At the rev-vdW-DF2 level, the elementary step Mo(N(CH3)2)4* → Mo(CH3NCH2)(N(CH3)2)3* + H* on the O-covered Mo(110) surface (4.6 O atoms nm⁻²) (A = 1.75 nm²) shows a C-H distance in the transition state (breaking bond) of 1.50 Å, a magnitude of the transition state's imaginary frequency (rigid slab) of 1075 cm-1, a net Bader charge on the adsorbate in the transition state of -0.61 e and a zero-point correction to the forward barrier of -0.14 eV. According to RPBE ΔSCF on r2SCAN+rVV10 geometries, an N atom (bonded to 2 C and Sn, and to Ir of the surface; one of 2 alike) of intact adsorbed Sn(NMe2)4 on bare Ir(111) (coverage 0.98 per nm²) (remark: not checked against measurements; partly dissociated, with a bond stretched by over 18%; at best metastable, as a reacted form is lower) has a core-level N 1s binding-energy shift (relative to N bonded to 2 C and Sn in gaseous Sn(NMe2)4, after adding the adsorbate-free surface's work function) of -0.19 eV. According to rev-vdW-DF2 on r2SCAN+rVV10 geometries, the reaction Si-O + HF → Si-F + H-O of one molecule with one Si-O bond in organosilicate glass (SiCOH) with CH3/Si = 1/3 (Si30C10O55H30 model) (at a typical Si–O–Si linkage of 132°, breaking bond 1.62 Å, target Si bonded to 4 O, leaving O to 2 Si) (remark: not checked against measurements; the glass is a bond-switching model) has an energy of the molecule beside the bond before it reacts (relative to the free gas and the empty glass) of -0.40 eV. At the r2SCAN with semicore states level, the 16 Ga atoms in amorphous 4:2:3 indium-gallium-zinc oxide (undefected host, quenched structure no. 1) (remark: such values missed their lab check; a learned potential made the glass) shows a mean size of the quadrupole coupling C_Q of ⁷¹Ga (over all) of 15.1 MHz, a mean size of the quadrupole coupling C_Q of ⁷¹Ga (over the 9 bonded to 4 O) of 14.9 MHz and a mean size of the quadrupole coupling C_Q of ⁷¹Ga (over the 7 bonded to 5 O) of 15.4 MHz. According to scalar-relativistic MP2, the isolated neutral Mg–Kr diatomic system (lowest-energy electronic solution found, vs. two non-interacting atoms) (remark: not checked against measurements) has an interaction energy (0.5 Å apart) of 907.8 eV, an interaction energy (0.6 Å apart) of 530.1 eV, an interaction energy (0.7 Å apart) of 312.5 eV, an interaction energy (0.8 Å apart) of 193.7 eV, an interaction energy (0.9 Å apart) of 127.4 eV and an interaction energy (1 Å apart) of 87.94 eV. At the r2SCAN-D4/SMD//B3LYP-D4 level, the oxidative attack of aqueous H2SO5 on the Si–C bond of the Si(OH)3-CH3 cluster used to model a low-κ organosilicate (3 extra explicit H2O, preassociated etchant at 1 mol/L, multistep oxidation) (remark: this method missed its lab check) shows a Gibbs energy of the reactant complex relative to the separated reactants (25 °C) of 6.8 kJ/mol, a Gibbs energy of the first transition state relative to the separated reactants (Si-O forms and 2 H transfers, 25 °C) of 65.4 kJ/mol, a Gibbs energy of the intermediate relative to the separated reactants (adduct, 25 °C) of 52.9 kJ/mol, a Gibbs energy of the second transition state relative to the separated reactants (C-O forms, Si-C breaks, O-O breaks and 2 H transfers, 25 °C) of 101.8 kJ/mol and a Gibbs energy of the product complex relative to the separated reactants (25 °C) of -326.6 kJ/mol. At the r2SCAN+rVV10 on r2SCAN geometries level, interstitial Ru in a-SiOₓ with stoichiometry parameter x = 1.5 (charge +2, Fermi level at the gap centre, ⟨lowest-energy site⟩ averaged over the simulation cells) (remark: not checked against measurements; the glass is a bond-switching model; the glass settled further in some cells) shows a solution energy (against bulk Ru) of 4.48 eV and a solution energy (against a free Ru atom) of -2.19 eV. At the harmonic transition-state theory on r2SCAN+rVV10//rev-vdW-DF2 level, the reaction Pt(MeCp)* → Pt* + (MeCp)* on Si-terminated PtSi(011) (axes b < a < c) (remark: the same calculation in rev-vdW-DF2 missed its lab check on barriers; the saddle is mainly another motion than the bond's breaking) shows a log10 of the forward rate constant in s⁻¹ (200 °C) of 6.4, a log10 of the forward rate constant in s⁻¹ (300 °C) of 7.6, a log10 of the forward rate constant in s⁻¹ (400 °C) of 8.4 and a log10 of the backward rate constant in s⁻¹ (300 °C, per site at unit coverages) of 11.0. At the HSE06 level, polar orthorhombic (Pca21) Hf0.5Zr0.5O2 with Nd on 12.5% of the cation sites and compensating vacancies on 3.12% of the O sites (stress-free, one quasi-random Hf14Zr14Nd4O62 cell) shows a mean static permittivity (at fixed strain) of 24.6, a static permittivity along the long axis a (at fixed strain) of 20.8, a static permittivity along b (at fixed strain) of 24.9 and a static permittivity along the polar axis c (at fixed strain) of 28.0. According to B3LYP-D4/C-PCM with no outer waters, [Pb(CH2N5)(H2O)4]+ in water (roughly square pyramidal, singlet, ligand bound by 1 ring N; ligand, in any protonation state: 5-aminotetrazolate) has a highest harmonic wavenumber of 3830 cm-1. At the r2SCAN level, crystalline InGaZnO4 (R3m) containing 7.7×10²⁰ cm⁻³ of substitutional Ge on 6.25% of the In positions (ordered uncharged dopants in a crystal with separate gallium and zinc layers, r2SCAN-optimized lattice of the undoped material, spin-orbit effects ignored) (remark: not checked against measurements) shows a calculated band gap of the undoped host of 1.746 eV. At the r2SCAN on HSE06 geometries level, Se on O's site in alpha-quartz SiO2 (P3221) (charge +1, spin 1/2, about C1 symmetry, nucleus: Si with 3 O at 1.58 to 1.59 Å and 1 Se at 2.28 Å, 2.28 Å from the atom with the most spin, mean of 2 alike) (remark: the isotropic part lacks core polarization) shows an isotropic ²⁹Si hyperfine coupling a of 22.7 MHz and an axial ²⁹Si hyperfine coupling b (A∥ = a + 2b) of 0.78 MHz. According to LAK on r2SCAN geometries, an O atom (neighbours Zn at 1.98 Å (which has 4 O), In at 2.05 Å (4 O), In at 2.11 Å (5 O); 2.74 Å from the defect) at an O vacancy (charge +1; the missing O was bonded to 1 In and 2 Ga; nearest metals Ga at 1.7 Å, In at 1.8 Å, Ga at 2.5 Å, Zn at 3.4 Å and In at 3.4 Å) in amorphous InGaZnO4 of low density (5.53 g/cm³) (remark: a learned potential made the glass; this form is never the stable one in HSE06) has a net s spin on the atom (in its PAW sphere) of 0.005 electrons and a net p spin on the atom (in its PAW sphere) of 0.088 electrons. According to PBE0-D3(BJ)/SMD//B3LYP-D4, the Ge–Ge bond-breaking reaction between HF2⁻ and Ge(GeH3)(SiH3)(OH)-GeH3, a cluster model for SiGe, in water (3 additional explicit water molecules, 1 M etchant, direct pathway without an adduct, not the lowest path found) (remark: this method missed its lab check; rough, as a constrained structure stands in for a saddle; ωB97M-V's barriers for Ge and SiGe are far above those from measured etch rates) has a Gibbs energy barrier at 25 °C (largest rise from the reactants or any minimum reached first) of 141.2 kJ/mol. At the PBE0-D3(BJ)//ωB97X-D3(BJ) level, the gas-phase dissociative electron attachment e⁻ + RuCpMe(CO) → RuCp(CO) + CH3⁻ (remark: not checked against measurements) shows a thermochemical threshold energy at 0 K of 2.52 eV. According to rev-vdW-DF2, SiHCl3 adsorbed on Ni/Si-terminated NiSi(111) precovered with 2.6 Si per nm² (1.16 nm² cell) has a net Bader charge on the adsorbate of -0.04 e, a work function change on adsorption of -0.34 eV and a highest harmonic wavenumber of the adsorbate of 2234 cm-1. According to ωB97M-V//ωB97X-D3(BJ), gaseous Ni(CO)2(PH3) (name: dicarbonyl(phosphine)nickel) has a change in the cation's energy on relaxing from the neutral's geometry of -0.64 eV and a change in the anion's energy on relaxing from the neutral's geometry of -0.16 eV. At the r2SCAN level, interstitial O in non-crystalline In-Ga oxide of metal ratio In:Ga = 3:1 (site that forms a peroxide in charge state 0, with one O bonded to Ga at 2.04 Å and In at 2.14 Å and the other to In at 2.16, 2.32 and 2.40 Å) (remark: a learned potential made the glass; not checked against measurements, and a related check on crystals missed; a single hole may be bound too weakly; one site in one model) shows an effective correlation energy U of -0.72 eV. At the PBEsol level, a silicon-for-hafnium substitution (Si_Hf) in m-hafnia (charge q = 0, with off-site relaxation of Si) shows a distance from Si to O (the nearest O among the neighbors of Si and of its starting site) of 1.66 Å, a distance from Si to O (the 2nd nearest O among the neighbors of Si and of its starting site) of 1.69 Å, a distance from Si to O (the 3rd to 4th nearest O among the neighbors of Si and of its starting site) of 1.74 Å, a distance from Si to O (the 5th nearest O among the neighbors of Si and of its starting site) of 2.55 Å, a distance from Si to O (the 6th nearest O among the neighbors of Si and of its starting site) of 2.66 Å and a distance from Si to O (the 7th nearest O among the neighbors of Si and of its starting site) of 2.87 Å. At the r2SCAN level, the Al_Ru substitution at the CSL Σ7 (321)[-111] symmetric tilt boundary in RuAl (CsCl structure) (replacing Ru at a distance of 1.4 Å from the grain-boundary plane, 1.00 nm² per antisite atom) (remark: not checked against measurements) shows a segregation energy from a substitutional site in bulk RuAl (negative if bound) of -0.58 eV. At the ωB97M-V//ωB97X-D3(BJ) level, the gas-phase ion-pair formation e⁻ + Si(OMe)4 → Si(OMe)3⁺ + OCH3⁻ + e⁻ (remark: not checked against measurements) shows a thermochemical threshold energy at 0 K of 9.84 eV. According to HSE06 on r2SCAN+rVV10 geometries, Si substituting for Hf at the 180° domain wall on (010) in ferroelectric orthorhombic (Pca2_1) HfO2 (with the tetragonal pattern reversed and the polar layers in register, which is locally Pbca, charge 0, defect at (0, 0, 0) of the non-polar parent's cell, one defect per 53 Å² of wall, wall moving with oxygen staying in its cation tetrahedron) (remark: not checked against measurements) has a barrier for the wall to step through the defect (easier direction) of 1.158 eV, a barrier for the wall to step through the defect (harder direction) of 1.613 eV, a highest overall climb for the wall to pass the defect (easier direction) of 1.941 eV, a highest overall climb for the wall to pass the defect (harder direction) of 1.942 eV and a barrier for the same area of wall without the defect of 1.934 eV. According to DD-r2SCAN, an iridium-for-silicon substitution (Ir_Si) in 4H-silicon carbide (h configuration on the Si sublattice, M(q = -1) = 2 μ_B, M(q = -2) = 3 μ_B) (remark: such barriers missed their lab check, and real ones can be far lower) has a classical capture barrier from the configuration-coordinate curves (electron capture at charge -1) of 0.07 eV and a Marcus capture barrier (electron capture at charge -1) of 0.07 eV. According to LDA, m-HfO2 (space group P21/c) with substitutional Ta at 3.12% of cation sites and N at 1.56% of anion sites (no applied stress, one SQS realization with cell contents Hf31TaO63N) (remark: not checked against measurements) has a shortest edge of the pseudocubic cell of 5.046 Å, a middle edge of the pseudocubic cell of 5.136 Å and a longest edge of the pseudocubic cell of 5.217 Å. According to CCSD(T)//ωB97X-D3(BJ), the gas-phase ion-pair formation e⁻ + Mo(NtBu)H → Mo(NtBu)⁺ + H⁻ + e⁻ (remark: not checked against measurements; some of this molecule's thresholds have a large triples correction) has a thermochemical threshold energy at 0 K of 8.21 eV. According to LAK + defect scattering theory, interstitial Cl in TiSi2 (Fddd) (with a the shortest axis and c the longest) (remark: not checked against measurements; a host atom left its site as it relaxed) has a residual resistivity in the dilute limit (averaged over directions) of 30.9 μΩ cm per at.%. According to ωB97M-V/SMD//B3LYP-D4, the aqueous reaction of H3PO4 with Zr(OH)3-NHZr(OH)3 (a model cluster for the oxidised surface of zirconium nitride) that breaks the Zr–N bond (with 3 extra explicit water molecules and 1 M etchant, route where the new group first attaches to the metal) (remark: this method missed its lab check; rough, as its top isn't a saddle; the metal has fewer neighbors than in many solids, so may react far more easily than its film; the metal may hold too few waters; ωB97M-V's barriers on metals are below measured ones; forms with a further bridge, which can be much lower, were left out) has a gas-phase electronic part of the Gibbs energy barrier at 25 °C of 102.2 kJ/mol, a continuum solvation part of the Gibbs energy barrier at 25 °C of -37.7 kJ/mol, a zero-point part of the Gibbs energy barrier at 25 °C of -5.6 kJ/mol, a thermal enthalpy part of the Gibbs energy barrier at 25 °C of -1.7 kJ/mol and an entropic (-TΔS) part of the Gibbs energy barrier at 25 °C of 4.8 kJ/mol. At the r2SCAN level, one N atom replacing one O atom in amorphous In-Ga-Zn oxide (In:Ga:Zn atomic ratio 1:2:1) (first shell of the O site before the defect is introduced: Ga at 1.85 Å, Zn at 1.94 Å, In at 2.27 Å) (remark: a learned potential made the glass; not checked against measurements, and a related check on crystals missed; a single hole may be bound too weakly; one site in one model) shows an effective correlation energy U of 1.14 eV. According to harmonic transition-state theory on optB88-vdW//rev-vdW-DF2, the reaction cyclo[CH(Si)CHCHCHCH]* → (Cp)* + Si* on Si-terminated NbSi2(10-12) (remark: the same calculation in rev-vdW-DF2 missed its lab check on barriers; the barrier may be too low, as DFT didn't follow the whole path) has a log10 of the forward rate constant in s⁻¹ (200 °C) of 3.4, a log10 of the forward rate constant in s⁻¹ (300 °C) of 5.3, a log10 of the forward rate constant in s⁻¹ (400 °C) of 6.6 and a log10 of the backward rate constant in s⁻¹ (300 °C, per site at unit coverages) of 5.6. At the CCSD(T) with measured sublimation enthalpies and rev-vdW-DF2's formation energy of the solid level, the reaction 2 Ru(dmbd)(CO)3(g) + 3 SiH4(g) → Ru2Si3(s) + 4 CH3CCH(g) + 6 CO(g) + 8 H2(g) (dmbd: 2,3-dimethylbutadiene) shows a reaction enthalpy at 298 K of 6.65 eV. According to r2SCAN-D4//ωB97X-D3(BJ), the gas-phase electron-impact dissociative ionization AlCl2(OH2) + e⁻ → Cl⁺ + AlCl(OH2) + 2e⁻ (remark: not checked against measurements) has a thermochemical threshold energy at 0 K of 16.88 eV. At the TASK level, a Ga dangling bond with two As and one O back-bond near the Al2O3/cation-terminated In0.5Ga0.5As(001) interface (in In0.5Ga0.5As, 0.3 Å from the lower cation-terminated In0.5Ga0.5As(001)/Al2O3 interface (no. 2)) (remark: one site in one model; its depth differs with its charge; the same calculation in HSE06 failed its lab check on Si and SiC) shows an effective correlation energy U (charge 0) of -0.04 eV.